DFT (LDA) predicts that monoclinic Al₅IrTi₂ in C2/m has a ΔHf of -0.43 eV atom⁻¹.
DFT-HSE06 gives rhombohedral Al₃In₄Sb₇ in R3m (R3m order with 14% unlike pairs) a ΔHf of -0.23 eV atom⁻¹.
DFT (LDA) gives tetragonal ZnPt₄Fe in P4/mmm a ΔHf of -0.28 eV atom⁻¹.
DFT-r2SCAN gives rhombohedral ordered HgS₀.₂₅Te₀.₇₅ in R3m a ΔHf of -0.16 eV atom⁻¹.
DFT-HSE06 gives rhombohedral AgGdS₂ in R-3m a ΔHf of -1.44 eV atom⁻¹.
DFT-HSE06 gives trigonal Sn₂BaTe₃ in P-3m1 (P3m1 order with 33% unlike pairs) a ΔHf of -0.81 eV atom⁻¹.
DFT-PBEsol gives monoclinic Al₇NiCo₂Ru₄ in C2/m a ΔHf of -0.67 eV atom⁻¹.
SevenNet-0 (machine-learned potential) gives tetragonal Pb₂Al₄PtSc₂ in I4/mmm a ΔHf of -0.56 eV atom⁻¹.
DFT-HSE06 predicts that orthorhombic Pb₂GaLa₆ in Amm2 has a ΔHf of -0.58 eV atom⁻¹.
DFT (LDA) predicts that orthorhombic MoNb₂Al in Immm has a ΔHf of -0.13 eV atom⁻¹.
DFT-PBEsol predicts that SrCaPd2Al4Si2 in C2 has a ΔHf of -0.59 eV atom⁻¹.
WC predicts that tetragonal RuCo₃Y₂Ge₄ in P-4m2 (remark: doubtful: it includes the strain energy of another functional's geometry) has a ΔHf of -0.67 eV atom⁻¹.